With r2SCAN+rVV10, we obtain for a surface As atom (bonded to 3 Ga and As; 0.2 Å below the adsorbate-free surface's top heavy atom) beside reacted SF6 (split into F3S (with no bond to the surface) and 3 × F (on Ga)) on clean GaAs(110) (coverage 0.74 per nm²) (remark: other products may be lower) a length of the shortest arsenic–gallium bond of 2.41 Å, a longest As–Ga bond length of 2.54 Å and an As–As bond length of 2.61 Å.